DFT results

## K₂AgIrBr₆ (No. 148)
r²SCAN+rVV10 results
mean K Bader volume: 21.9 Å^3
mean Ag Bader volume: 19.4 Å^3
mean Ir Bader volume: 16.7 Å^3
mean Br Bader volume: 33.3 Å^3

## Ni3Cu4Zn (C2/m)
r2SCAN meta-GGA results
mean Ni Bader volume: 11.4 Å^3
mean Cu Bader volume: 11.1 Å^3
mean Zn Bader volume: 10.8 Å^3

## Ba₆PtCuAu₂ (No. 146)
r2SCAN meta-GGA results
mean Ba Bader volume: 39.2 Å^3
mean Pt Bader volume: 46.3 Å^3
mean Cu Bader volume: 44.8 Å^3
mean Au Bader volume: 49.7 Å^3

## Zr2Ti2SbAs (I4mm)
r2SCAN meta-GGA results
mean Zr Bader volume: 17.0 Å^3
mean Ti Bader volume: 13.4 Å^3
mean Sb Bader volume: 29.3 Å^3
mean As Bader volume: 24.8 Å^3

## In₂SnBi (No. 99)
r²SCAN+rVV10 results
mean In Bader volume: 25.9 Å^3
mean Sn Bader volume: 28.0 Å^3
mean Bi Bader volume: 30.9 Å^3

## Pd₂PtAl₂ (No. 36)
r2SCAN meta-GGA results
mean Pd Bader volume: 19.2 Å^3
mean Pt Bader volume: 23.0 Å^3
mean Al Bader volume: 6.0 Å^3

## WCrMnAl (No. 216)
r2SCAN meta-GGA results
mean W Bader volume: 18.4 Å^3
mean Cr Bader volume: 12.4 Å^3
mean Mn Bader volume: 14.1 Å^3
mean Al Bader volume: 7.5 Å^3

## Rh₆Zn₅As (No. 71)
r2SCAN meta-GGA results
mean Rh Bader volume: 15.8 Å^3
mean Zn Bader volume: 10.5 Å^3
mean As Bader volume: 13.0 Å^3

## Ti4OS8Cl6 (C2/c)
r²SCAN+rVV10 results
mean Ti Bader volume: 8.5 Å^3
mean O Bader volume: 9.9 Å^3
mean S Bader volume: 25.9 Å^3
mean Cl Bader volume: 31.3 Å^3

## FeRu₂Al₃ (No. 123)
r2SCAN meta-GGA results
mean Fe Bader volume: 16.1 Å^3
mean Ru Bader volume: 22.9 Å^3
mean Al Bader volume: 5.8 Å^3

## GdNi₄P₂ (No. 136)
r2SCAN meta-GGA results
mean Gd Bader volume: 14.9 Å^3
mean Ni Bader volume: 11.2 Å^3
mean P Bader volume: 15.2 Å^3

## VW₄Mo₃ (No. 71)
r2SCAN meta-GGA results
mean V Bader volume: 10.4 Å^3
mean W Bader volume: 16.7 Å^3
mean Mo Bader volume: 15.5 Å^3

## Y₂Co₂SnC (No. 71)
r2SCAN meta-GGA results
mean Y Bader volume: 16.1 Å^3
mean Co Bader volume: 17.9 Å^3
mean Sn Bader volume: 26.6 Å^3
mean C Bader volume: 14.1 Å^3

## Sr₃Pt₄Al₄ (No. 217)
r2SCAN meta-GGA results
mean Sr Bader volume: 19.5 Å^3
mean Pt Bader volume: 38.0 Å^3
mean Al Bader volume: 7.9 Å^3

## delafossite CuInO2 (R-3m)
r2SCAN meta-GGA results
mean Cu Bader volume: 17.3 Å^3
mean In Bader volume: 11.8 Å^3
mean O Bader volume: 12.8 Å^3

## Sr₂Mg₃Ga (No. 166)
r2SCAN meta-GGA results
mean Sr Bader volume: 23.3 Å^3
mean Mg Bader volume: 26.2 Å^3
mean Ga Bader volume: 46.4 Å^3

## ushkovite (MgFe₂(PO₄)₂(OH)₂·8H₂O)
r²SCAN+U results
mean Mg Bader volume: 4.6 Å^3
mean Fe Bader volume: 7.6 Å^3
mean H Bader volume: 1.8 Å^3
mean P Bader volume: 2.8 Å^3
mean O Bader volume: 16.1 Å^3

## Sr₄Rh₃Zn (No. 25)
r2SCAN meta-GGA results
mean Sr Bader volume: 22.3 Å^3
mean Rh Bader volume: 34.7 Å^3
mean Zn Bader volume: 29.9 Å^3

## Mg4Pd5Al (P4/mmm)
r2SCAN meta-GGA results
mean Mg Bader volume: 5.6 Å^3
mean Pd Bader volume: 25.1 Å^3
mean Al Bader volume: 6.3 Å^3

## C₆H₂₄N₄O₈ (No. 2)
r²SCAN+rVV10 results
mean C Bader volume: 6.3 Å^3
mean H Bader volume: 3.5 Å^3
mean O Bader volume: 17.5 Å^3
mean N Bader volume: 10.6 Å^3

## Sc3SbO7 (Cmcm)
r2SCAN meta-GGA results
mean Sc Bader volume: 8.7 Å^3
mean Sb Bader volume: 8.6 Å^3
mean O Bader volume: 13.0 Å^3

## Mn₂Pd₈Zn (No. 12)
r2SCAN meta-GGA results
mean Mn Bader volume: 10.9 Å^3
mean Pd Bader volume: 16.1 Å^3
mean Zn Bader volume: 11.4 Å^3

## SrCaYRuO₆ (No. 7)
r2SCAN meta-GGA results
mean Sr Bader volume: 16.0 Å^3
mean Ca Bader volume: 12.2 Å^3
mean Y Bader volume: 11.9 Å^3
mean Ru Bader volume: 9.8 Å^3
mean O Bader volume: 13.7 Å^3

## V₆FeCo (No. 123)
r2SCAN meta-GGA results
mean V Bader volume: 11.5 Å^3
mean Fe Bader volume: 15.3 Å^3
mean Co Bader volume: 15.4 Å^3